Simulation summary

Q: What does LDA give for Hf3Co3GeSi2 in P-6 (remark: doubtful: it includes the strain energy of another functional's geometry)?
A: The energy of formation is -0.83 eV per atom.

Task: estimate the HSE06+D3(BJ) result for Sn3S3Se2Te in P3m1 (remark: doubtful: it includes the strain energy of another functional's geometry).
Answer: energy of formation -0.42 eV per atom